First-principles data

InCe$_2$ (P6$_3$/mmc)
functional: HSE03
total magnetic moment per atom: 0.99 μB per atom

BaO$_3$(010) (Aea2), film 14.3 angstroms in thickness
functional: optB88-vdW
ionization potential (IP): 4.74 eV

Na2BaSrB2O6 (Cm)
functional: SevenNet-l3i5 (machine-learned potential)
V/N: 13.4 Å3/atom

CdCu$_2$SiS$_2$Se$_2$(110) (Fmm2), film 13.9 angstroms in thickness
functional: r2SCAN
γ$_{surf}$: 0.64 J/m²

Ag$_3$Sc$_3$Te$_4$Se$_2$ (C2/m)
functional: r2SCAN
shear sound speed (polycrystalline): 1.817 km/s
θ$_D$ from the mean sound velocity: 207.8 K

Ag$_2$Pd$_7$Ca$_3$ (C2/m)
functional: HSE12s
electronic DOS in a window of about ±0.4 eV centered on the Fermi energy: 0.273 states/eV per atom

Al$_{12}$Ga$_3$Zn (P4/mmm), neutral Al vacancy (site 2 of 5), supercell size: 32 atoms, reference: pure elements
functional: r2SCAN
remark: doubtful
energy of formation: 0.11 eV

Sc4RhPt2Pd (R-3m), neutral Sc vacancy (next to 3 Pd, 4 Pt and 1 Rh), 32-atom cell, from the pure elements
functional: MACE-MPA-0 (machine-learned potential)
energy of formation: 2.63 eV

HfZrTiS6 (#156)
functional: r2SCAN+D3(BJ)
a-axis lattice constant: 3.581 Å
lattice parameter c: 17.38 Å

MnP-type NiSi (Pnma), (001) surface, 11.0 Å film
functional: PET-OMat-S (machine-learned potential)
γ$_{surf}$: 1.81 J/m²

Zr4AlC2Sb (P-6m2), neutral Al-on-Sb antisite, 32-atom cell
functional: HISS
electronic DOS in a window of about ±0.4 eV centered on the Fermi energy: 0.289 states/eV per atom

In$_5$Sr(100) (Cmmm), film 7.0 angstroms in thickness
functional: PBEsol
γ$_{surf}$: 0.56 J/m²

ordered YTe$_{0.5}$S$_{0.5}$(11-20) (P6$_3$/mmc), film 4.0 angstroms in thickness
functional: PBEsol
electronic DOS in a window of about ±0.2 eV centered on the Fermi energy: 0.793 states/eV per atom

Cu$_2$PtY$_3$CdMg$_2$ (Amm2)
functional: rSCAN
remark: doubtful: it includes the strain energy of another functional's geometry
energy of mixing ΔE$_{mix}$ (reference states: Mg$_3$Y$_3$PtCu$_2$ and Cd$_3$Y$_3$PtCu$_2$, both in space group P-62m): -8.562 meV atom⁻¹

Ru$_2$Mg$_2$P(100) (P4/mbm), film 6.0 angstroms in thickness
functional: HSEsol
remark: doubtful
electronic DOS in a window of about ±0.2 eV centered on the Fermi energy: 0.244 states/eV per atom

KO$_2$Cl (Cmcm), Se at the Cl position, 1-in-8 replacement
functional: r2SCAN+D3(BJ)-ATM
substitution energy E$_{sub}$: -1.70 eV

TiNiGe (P-62m)
functional: HSE06
formation enthalpy: -0.69 eV/atom

Mo$_3$Nb$_5$(110) (P4/mmm), film 9.1 angstroms in thickness
functional: SevenNet-0 (machine-learned potential)
γ$_{surf}$: 2.43 J/m²

ordered Zr$_{0.5}$Ti$_{0.5}$S$_2$, Hf at the Zr position in a sheet, 1-in-6 replacement
functional: r2SCAN
a-axis lattice constant: 3.560 Å
unit-cell parameter b: 6.167 Å
z$_{max}$ − z$_{min}$ of the atomic positions: 2.881 Å
avg. dopant–NN distance (6 neighbors): 2.524 Å
relative variation of the area per atom: -0.249 %

GaLa$_3$C (C2/m)
functional: SevenNet-0 (machine-learned potential)
remark: doubtful: it relaxed to a cell whose proportions differ from the given one's by over 8%
K$_0$: 47 GPa

Zn$_2$Cd$_3$MgS$_6$, (10-10) thin film, film thickness ca. 12 Å, Miller–Bravais indices {11-20} in the hexagonal parent, Te substitution at the outermost S positions
functional: WC
calculated energy gap: 2.07 eV

Y2Ti2Ga2B (C2/m)
functional: PBEsol
shear sound speed (polycrystalline): 2.757 km/s
θ$_D$ from the mean sound velocity: 341.1 K

CuSrAs, (11-20) thin film, around 8 Å in thickness, indices relative to the ordered structure's axes
functional: HISS
remark: doubtful: this k-mesh is coarse for a metal
ionization potential (IP): 3.70 eV

Ag$_3$Pt$_5$ (Cm), Fe at the Pt position (site 1 of 3), 1-in-20 replacement
functional: GAM
electronic DOS in a window of about ±0.4 eV centered on the Fermi energy: 0.760 states/eV per atom
near-E$_F$ spin polarization: -8.23 %
net spin magnetic moment per cell: 4.375 Bohr magnetons
maximum spin magnetic moment on a single atom: 3.366 Bohr magnetons

CaGeO$_3$(001) (C2/c), film 8.0 angstroms in thickness
functional: MS0
remark: doubtful: it includes the strain energy of another functional's geometry
γ$_{surf}$: 1.04 J/m²

Pt7Cu (Fm-3m), Mg substituting for Pt (next to 2 Cu and 10 Pt), 1 in 28
functional: r2SCAN
substitution energy E$_{sub}$: -1.98 eV

Sc$_4$PSeS$_2$ (Imma)
functional: PBEsol
electronic DOS in a window of about ±0.4 eV centered on the Fermi energy: 0.455 states/eV per atom

SrRbCl2Br(101) slab (P4/mbm), 9.4 Å thick
functional: r2SCAN
γ$_{surf}$: 0.29 J/m²

FeAsTe (P21/c), (100) surface, 11.2 Å film
functional: EV93
ionization potential (IP): 4.35 eV

MoY$_3$C$_3$ (Cmcm), neutral Y on the Mo site, supercell size: 28 atoms, reference: pure elements
functional: LDA
remark: doubtful: it includes the strain energy of another functional's geometry
energy of formation: 1.79 eV

RuMn$_4$Hf$_5$ (P4/mmm)
functional: HSE06
total magnetic moment per atom: 1.24 μB per atom

Sr$_6$SeTe$_5$ (C2/m)
functional: PET-MAD-S 1.6+D3(BJ) (machine-learned potential)
G$_{VRH}$: 23.71 GPa
Young's modulus (Voigt–Reuss–Hill average): 58.80 GPa
Poisson's ratio (Voigt–Reuss–Hill average): 0.240
longitudinal wave velocity of the polycrystalline aggregate: 3.787 km/s
shear sound speed (polycrystalline): 2.215 km/s
θ$_D$ from the mean sound velocity: 222.3 K